PET-OMAD-S (machine-learned potential) run on Ni5Zr (Cmmm), ε_[010] = +0.8%, uniaxial finished: lowest optical phonon at the zone centre (negative if imaginary) = 137.4 cm⁻¹
DFT-r2SCAN run on Li3PTe4 (I-42m) finished: lowest optical phonon at the zone centre (negative if imaginary) = 30.66 cm⁻¹, mean electronic relative permittivity = 6.395, long-wavelength refractive index (mean over directions) = 2.529
DFT-PBEsol run on Bi2RbAgS4 (C2) finished: lowest optical phonon at the zone centre (negative if imaginary) = -47.11 cm⁻¹
DFT-r2SCAN run on MnCr2Ta (F-43m), +2.4% equibiaxial strain in (111) finished: lowest optical phonon at the zone centre (negative if imaginary) = 213.4 cm⁻¹
DFT-HSE06 run on LaNi5Al2 (I4/mmm) finished: lowest optical phonon at the zone centre (negative if imaginary) = 80.95 cm⁻¹
DFT-HSE06 run on Mg8SeSTe6 (Pm), -2% uniaxial strain along [010] finished: lowest optical phonon at the zone centre (negative if imaginary) = 41.59 cm⁻¹
DFT-r2SCAN run on In4N3As (P3m1) finished: lowest optical phonon at the zone centre (negative if imaginary) = 36.24 cm⁻¹
CAM-B3LYP run on TlNa2KBrCl3 (Pm), -1.5% equibiaxial strain in (001) finished: lowest optical phonon at the zone centre (negative if imaginary) = 47.74 cm⁻¹
DFT-PBEsol run on AgNaSn2F6 (R3) finished: lowest optical phonon at the zone centre (negative if imaginary) = 62.72 cm⁻¹, mean electronic relative permittivity = 3.593, long-wavelength refractive index (mean over directions) = 1.896, birefringence (extraordinary less ordinary index) = 0.099
DFT-r2SCAN run on ordered Si0.5Ge0.125Sn0.375 (Cm), -3% [100] uniaxial strain, lateral dimensions fixed finished: lowest optical phonon at the zone centre (negative if imaginary) = 58.58 cm⁻¹
AM05 run on Heusler Rh2LiSi finished: lowest optical phonon at the zone centre (negative if imaginary) = 231.2 cm⁻¹
DFT-PBEsol run on RhBa (P6_3/mmc) finished: lowest optical phonon at the zone centre (negative if imaginary) = 39.21 cm⁻¹
DFT-HSE06 run on CuIrSr2N2 (Pmmm) finished: lowest optical phonon at the zone centre (negative if imaginary) = 68.59 cm⁻¹
MACE-MPA-0+D3(BJ) (machine-learned potential) run on Sb4Se3 (R-3m), ε_[1-100] = +1%, uniaxial finished: lowest optical phonon at the zone centre (negative if imaginary) = 42.31 cm⁻¹
DFT-HSE06 run on In2Ba (Imma), -0.75% equibiaxial strain in (001) finished: lowest optical phonon at the zone centre (negative if imaginary) = 62.31 cm⁻¹
DFT-r2SCAN run on CaGa2SiN4 (I-42m), at 6 GPa finished: lowest optical phonon at the zone centre (negative if imaginary) = 203.3 cm⁻¹, mean electronic relative permittivity = 5.336, long-wavelength refractive index (mean over directions) = 2.310
SevenNet-0 (machine-learned potential) run on YBaBS4 (C2/m) finished: lowest optical phonon at the zone centre (negative if imaginary) = 42.65 cm⁻¹
DFT-PBEsol run on HgNiRhCd (F-43m), at the lattice parameters of CdRhNiIn finished: lowest optical phonon at the zone centre (negative if imaginary) = 136.7 cm⁻¹
DFT-HSE06 run on Ga2NiRhSr (I-4m2) finished: lowest optical phonon at the zone centre (negative if imaginary) = 114.7 cm⁻¹
DFT-r2SCAN run on Mg2BaN2 (P-3m1) finished: lowest optical phonon at the zone centre (negative if imaginary) = 83.05 cm⁻¹, mean lattice thermal conductivity at 300 K = 5.667 W/(m K), lattice thermal conductivity across the c axis at 300 K = 6.646 W/(m K), lattice thermal conductivity along the c axis at 300 K = 3.709 W/(m K), mean lattice thermal conductivity at 300 K with a single isotope of each element = 5.732 W/(m K)
rVV10 run on H4SnP2F2 (C2/m), (001) plane strained biaxially by -3%, remaining dimensions unchanged finished: lowest optical phonon at the zone centre (negative if imaginary) = 37.71 cm⁻¹
DFT-r2SCAN run on Y2Se3 (R-3c), on the lattice of La2Se3 finished: lowest optical phonon at the zone centre (negative if imaginary) = 73.51 cm⁻¹, mean electronic relative permittivity = 5.952, long-wavelength refractive index (mean over directions) = 2.440, birefringence (extraordinary less ordinary index) = -0.004
PBEsol+D4 run on MgRbH2F (P4/mmm), ε_[110] = +1.5%, uniaxial finished: lowest optical phonon at the zone centre (negative if imaginary) = 151.4 cm⁻¹, mean electronic relative permittivity = 3.147, long-wavelength refractive index (mean over directions) = 1.774
DFT-PBEsol run on MoLaN3 (Pmc2_1), ε_[010] = +1.6%, uniaxial finished: lowest optical phonon at the zone centre (negative if imaginary) = -75.35 cm⁻¹